Simulation summary

## Y4SeS5 [C2/m]
r2SCAN meta-GGA results
magnetization M: 0.00 μB/atom

## Hg6La [P4/mmm, no. 123]
r2SCAN meta-GGA results
magnetization M: 0.00 μB/atom

## Cu2ZnSnSe2S2 [C2]
r2SCAN meta-GGA results
density: 5.17 g/cc
energy above the lowest-energy combination of other phases: 18 meV atom⁻¹
cohesive energy (E_coh): 3.44 eV atom⁻¹

## LaPRh3 [P4mm, no. 99], (111) surface
r2SCAN meta-GGA results
E_surf: 1.48 J m-2

## Nb2O5 [Cmmm, no. 65], (110) surface
r2SCAN meta-GGA results
E_surf: 0.65 J m-2

## K3NaRu2O8 [C2/c], (010) surface
r2SCAN meta-GGA results
VBM depth below vacuum: 4.60 eV

## chalcopyrite CuGaTe2
HSE06 hybrid DFT results
valence-band N_v*K* at the HSE06 level: 1.3
smallest eigenvalue of the HSE06 hole effective mass tensor: 0.38 m₀
HSE06 hole effective mass along the heaviest direction: 0.40 m₀
minimum same-k energy spacing between the topmost valence band and the next near the valence band maximum in HSE06: 0.02 eV
assured hole complexity factor calculated with the HSE06 hybrid functional: 1.3
assured HSE06 hole DOS effective mass: 0.48 m₀

## Mg2ZnS3 [Cmc21], temperature: 600, bands: hse06, carriers: holes, doping: 19
r2SCAN's bands fitted to HSE06's (with spin-orbit coupling) results
E_g used (HSE06+SOC): 4.22 eV

## O7Zn3Zr2 [Cmc2_1, no. 36], (100) surface
r2SCAN meta-GGA results
E_surf: 1.12 J m-2

## AlCuGeS4 [I-4, no. 82]
HSE06 hybrid DFT results
calculated minimum vertical gap between the valence and conduction bands: 3.19 eV

## P3Ru [P-1, no. 2], start: HSE06
G0W0@HSE06 results
minimum direct G0W0 band gap (HSE06 starting point): 1.93 eV
minimum direct gap minus fundamental gap (G0W0 on HSE06): 0.18 eV

## ScTi2N [Cmmm]
r2SCAN+rVV10 results
magnetization M: 0.00 μB/atom

## BaCu3Ge2 [P6/mmm, no. 191]
r2SCAN meta-GGA results
formation enthalpy: -0.08 eV atom⁻¹

## Lu2CdSe4 [Fd-3m]
r2SCAN+rVV10 results
formation enthalpy: -1.71 eV atom⁻¹

## Ni7PdSi8 [P-1, no. 2]
r2SCAN, harmonic results
maximum phonon energy ħω_max (r²SCAN): 420 cm-1
lowest r2SCAN phonon frequency at zone-boundary points q = G/2 (negative if imaginary): 77 cm-1
ratio of the upper to the lower edge of the first phononic band gap (r2SCAN, 1 if gapless): 1.00

## Hf3LaN4 [R-3m, no. 166]
r2SCAN meta-GGA results
magnetization M: 0.00 μB/atom